DFT results

Crystal & Theory & Remark & Result \\
\hline
interface between largely disordered LuPt and a-HfO₂ & r²SCAN with HSE06 band edges & a learned potential made the glass; doubtful & p-type SBH 4.371 eV \\
Ba on ZnTe(110) & r²SCAN with HSE06 band edges & this method failed a lab check: a barrier's change between two contacts on one III–V crystal; this method failed a lab check: a barrier's change between two nitrides or other such compounds on Si or Ge & n-type SBH 0.74 eV; p-type SBH 1.22 eV \\
interface between crystalline Ir₃Cu and a-HfO₂ & r²SCAN & a learned potential made the glass; this method failed its lab check & effective work function (EWF) 4.887 eV \\
Mg(0001) on Si-ended Ti3SiC2(0001) (312 MAX structure) & r²SCAN+rVV10 & - & separation work 1.95 J m-2; work of adhesion Wad (at most 2γ_metal) 1.33 J m-2; contact angle (CA) 0 deg; metal–substrate distance 2.19 Å \\
La₀.₅Y₀.₅Al₀.₇₅Sc₀.₂₅O₃/NaₓAg₁₋ₓTaO₃ (x = 0.5) heterostructure, coherently strained to (001)-oriented Na₀.₅Ag₀.₅TaO₃ & a dielectric-dependent hybrid + SOC & - & valence band lineup (La₀.₅Y₀.₅Al₀.₇₅Sc₀.₂₅O₃ measured from Na₀.₅Ag₀.₅TaO₃) -0.732 eV; calculated band gap Eg of La₀.₅Y₀.₅Al₀.₇₅Sc₀.₂₅O₃ 6.894 eV; calculated band gap Eg of Na₀.₅Ag₀.₅TaO₃ 3.476 eV \\
Mg (0001)/Ta₂O₅ (100) (B-type pentoxide structure) interface & r²SCAN+rVV10 & - & metal–substrate distance 1.81 Å \\
bixbyite Dy₂O₃ (110)/t-HfO₂ (100) stack & r²SCAN+rVV10 & - & ideal work of separation (W_sep) 3.25 J m-2; minimum interfacial distance 2.08 Å; interface dipole potential -1.21 eV \\
β-Ta₂N (0001)/zircon-type ThSiO₄ (110) & r²SCAN+rVV10 with HSE06 band edges & this method failed a lab check: a barrier's change between two metals on one substrate & n-type SBH 1.97 eV; p-type SBH 4.83 eV \\
tetragonal CuInSe₂ (101)/rhombohedral Al₂O₃ (011̄2) stack & r²SCAN+rVV10 & - & ideal work of separation (W_sep) 0.46 J m-2; minimum interfacial distance 2.17 Å; interface dipole potential 0.36 eV \\
Fm-3m YH2(110) on I4/mmm Ca4Bi2O(001) & r²SCAN+rVV10 & this method failed a lab check: work of separation & ideal work of separation (W_sep) 0.80 J m-2 \\
hexagonal NdGa₂ (101̄2)/spinel ZnRh₂O₄ (100) stack & r²SCAN+rVV10 & this method failed a lab check: work of separation & ideal work of separation (W_sep) 4.38 J m-2 \\
Al₃Sc (111)/CoSi (001) (FeSi structure) interface & r²SCAN+rVV10 & this method failed its lab check & separation work 3.03 J m-2; work of adhesion Wad (at most 2γ_metal) 3.00 J m-2; contact angle (CA) 0 deg \\
Ta (110)/LaAlO₃ (112̄0) (rhombohedral perovskite structure) interface & r²SCAN+rVV10 & this method failed a lab check: a work of adhesion's change between two substrates & separation work 2.05 J m-2; work of adhesion Wad (at most 2γ_metal) 2.05 J m-2; contact angle (CA) 106 deg \\
Cu(111) on Sr-ended SrZrO3(101) (orthorhombic perovskite structure) & r²SCAN+rVV10 with HSE06 band edges & - & n-type SBH 1.87 eV \\
CsCl-type YAg (110)/tetragonal CoSn₂ (110) stack & r²SCAN+rVV10 & - & ideal work of separation (W_sep) 2.18 J m-2; minimum interfacial distance 2.60 Å; work function of YAg minus that of CoSn₂ -1.13 eV \\
tetragonal CdGeAs₂ (100)/cubic Mg₃NF₃ (100) stack & r²SCAN+rVV10 & - & ideal work of separation (W_sep) 0.88 J m-2; minimum interfacial distance 1.93 Å; interface dipole potential 1.55 eV \\